First-principles data

2H-MoTe2 (P63/mmc) with Ta on 2% of the Mo sites (2.6×10²⁰ cm⁻³), bulk layered crystal, periodic array of neutral dopants, at the undoped r2SCAN+rVV10 lattice, no spin-orbit coupling
functional: r²SCAN on r²SCAN+rVV10 geometries
remark: the same calculation in HSE06 missed its lab check
calculated change in the band gap (undoped host with as many holes in jellium): 0.003 eV

H2Se adsorbed on bare monoclinic ZrO2(-111), coverage 0.75 per nm², reacted: split into SeH (on Zr) and H (on O), 1 Se-H bond opened
functional: rev-vdW-DF2//r²SCAN+rVV10
remark: not checked against measurements; other products may be lower
reactive adsorption energy from the gas (negative if exothermic): -1.40 eV

reaction 2 AlH(CH3)2(g) + RuO4(g) -> RuAl2(s) + 4 CO(g) + 7 H2(g), per formula unit of RuAl2
functional: RPBE//rev-vdW-DF2
remark: this method missed its lab check, putting depositions too far uphill
electronic reaction energy: -0.80 eV
reaction free energy with each gas at 1 bar (200 °C): -6.27 eV
reaction free energy with each gas at 1 bar (300 °C): -7.19 eV
reaction free energy with each gas at 1 bar (400 °C): -8.11 eV

amorphous LaAlO3, one Ne atom, at one cell's bottleneck, in a ring of 2 Al, 2 La and 4 O atoms, centred 1.15 Å from the nearest atom of the undisturbed glass, closest contact Ne to O 2.33 Å
functional: PBE0-D3(BJ) on r²SCAN+rVV10 geometries
remark: not checked against measurements; a learned potential made the glass; bonds of the glass change; the top is approximate, as no saddle converged
barrier to permeation (highest point of the easiest path through the glass, relative to the free gas): 2.00 eV
barrier to diffusion (highest point of the easiest path through the glass, relative to the lowest site): 1.50 eV

rutile TiO2 with 1 Mg_Ti and 1 V_O per 8-f.u. cell, lowest arrangement found, (110) film clamped to the lattice of MoO2, space group P1, the ideal rutile cell's axes a ≤ b
functional: r²SCAN+rVV10
remark: not checked against measurements; for one orientation of the dopants; the film keeps a shear from its dopants' order
lattice constant a: 4.775 Å
lattice constant b: 4.786 Å
lattice constant c: 2.781 Å

metal-ferroelectric-metal stack of (111)-oriented Pca2_1 Hf0.5Zr0.5O2 and Pt(111) electrodes at zero bias, 6 cation planes thick, ordered alloy, fcc Pt strained to fit the film, abrupt single-domain model, polarization counted from cubic fluorite, with Nb in place of all the outermost cations and 1/2 O added for each outermost cation at its top interface, polarized toward the top interface, at the interface that the polarization points toward
functional: r²SCAN+rVV10
remark: not checked against measurements; an electrode reconstructed; the film became distorted at an interface; the film reconstructed here
distance from the film's outermost cations to the electrode's first plane: 2.87 Å
buckling of the electrode's first plane: 0.42 Å
Bader charge of the nearer half of the electrode: -0.13 e/nm²
mean Bader charge of the film's outermost O: -1.12 e
greatest height of the film's O beyond its outermost cations: 1.03 Å

gaseous CHCl, name: chloromethylene
functional: binary-encounter-Bethe (BEB) theory on G0W0 levels//ωB97X-D3(BJ)
remark: not checked against measurements; a ground state's spin is unsure
total electron-impact ionization cross section at 70 eV: 5.79 Å²
total electron-impact ionization cross section at 100 eV: 5.57 Å²
total electron-impact ionization cross section at 200 eV: 4.33 Å²
total electron-impact ionization cross section at 500 eV: 2.49 Å²
total electron-impact ionization cross section at 1000 eV: 1.50 Å²

zinc cluster (n = 3) on a bare GaAs(110) substrate, unreacted with the surface
functional: rev-vdW-DF2
remark: the same calculation in r2SCAN+rVV10 missed its lab check; may include a change of the surface itself
energy of the heaped or upright form less the flat-lying form: 0.33 eV

β-Si3N4(0001) with 6.0 NH2 and 6.0 NH per nm², Zr atom (in a molecule with no bond to the surface; bonded to 4 N) of intact adsorbed Zr(NMe2)4, coverage 0.67 per nm²
functional: r²SCAN ΔSCF on r²SCAN+rVV10 geometries
remark: not checked against measurements; less sure for a transition metal in a compound
core-level Zr 3d5/2 binding-energy shift (relative to Zr bonded to 4 N in gaseous Zr(NMe2)4): -0.60 eV
initial-state part of the Zr 3d5/2 shift (relative to Zr bonded to 4 N in gaseous Zr(NMe2)4): 0.13 eV
final-state (screening) part of the Zr 3d5/2 shift (relative to Zr bonded to 4 N in gaseous Zr(NMe2)4): -0.73 eV

reaction Al(hfac)(CH3)* → Al(hfac)* + CH3* on Al/Cu-terminated η2-CuAl(001) (axes b < c < a), hfac: hexafluoroacetylacetonate
functional: optB88-vdW//rev-vdW-DF2
remark: this method puts whole depositions too far uphill
reaction energy (each species adsorbed separately): 0.64 eV

reaction Al(N(CH3)2)3* → Al(N(CH3)2)2* + N(CH3)2* on Al/Ni-terminated NiAl(110) precovered with 4.3 N(CH3)2 per nm², 1.64 nm² cell
functional: harmonic transition-state theory on RPBE//rev-vdW-DF2
remark: the barrier may be far too high, as the path may not begin at the reactant's lowest pose; the saddle has no imaginary mode on a rigid slab; the layer rearranges into a higher form than its reference, and a lower one may exist; the search may have missed a lower arrangement of the layer; may be too fast, as any rise to the separated fragments isn't counted
log10 of the reaction probability per collision from the gas (300 °C, if the layer doesn't block it): -62.1

cubic diamond (C), substitutional Co impurity (Co_C), charge -2, spin 3/2, about Td symmetry, nucleus: C with 4 C at 1.54 Å, 4.62 Å from the atom with the most spin, mean of 4 alike
functional: PBEsol on HSE06 geometries
isotropic ¹³C hyperfine coupling a: 2.93 MHz
axial ¹³C hyperfine coupling b (A∥ = a + 2b): 0.14 MHz
net spin on the atom (in its Voronoi cell): 0.002 electrons

Sc-N bond-breaking step in wet etching of ScN (modeled by the Sc(OH)F(H2O)-NHSc(OH)2(H2O) cluster) by liquid water, 3 further explicit waters, in pure water, hydrolysis
functional: ωB97M-V/C-PCM//B3LYP-D4
remark: this method missed its lab check; includes the metal's uptake of water; the metal may hold too few waters; forms with a further bridge, which can be much lower, were left out
Gibbs energy of the reactant complex relative to the separated reactants (25 °C): -101.3 kJ/mol
Gibbs energy of the transition state relative to the separated reactants (Sc-N breaks and H transfer, 25 °C): -33.7 kJ/mol
Gibbs energy of the product complex relative to the separated reactants (25 °C): -164.3 kJ/mol

MgAl2O4 (amorphous), one triplet O2 molecule, at one cell's bottleneck, in a ring of 4 Al, 1 Mg and 5 O atoms, centred 1.93 Å from the nearest atom of the undisturbed glass, closest contact O to Al 2.22 Å
functional: r²SCAN on r²SCAN+rVV10 geometries
remark: not checked against measurements; a learned potential made the glass; bonds of the glass change; the search can miss sites where the gas takes an electron or reacts; for the intact gas, which may also react with the glass; the gas is partly an ion, which semilocal DFT favours; some of the gas's spin passes to the glass; one of the path's saddles is unconfirmed, so the barrier may be too low; a lower path may be missing
barrier to permeation (highest point of the easiest path through the glass, relative to the free gas): 4.51 eV
barrier to diffusion (highest point of the easiest path through the glass, relative to the lowest site): 3.02 eV

elementary step AlH(CH3)2* + * → AlH(CH3)* + CH3* on Al-terminated Ni2Al3(10-11)
functional: rev-vdW-DF2
remark: this method puts whole depositions too far uphill
reaction energy (each species adsorbed separately): -0.46 eV

HfSiO4 (space group I41/amd), Re on Hf's site
functional: HSE
remark: spin-orbit coupling matters here, and is left out; less sure for a partly filled d or f shell; the host's gap may be too narrow
transition level above valence band (0/-1): 4.67 eV
transition level below conduction band (0/-1): 2.58 eV
transition level above valence band (-1/-2): 6.28 eV
transition level below conduction band (-1/-2): 0.96 eV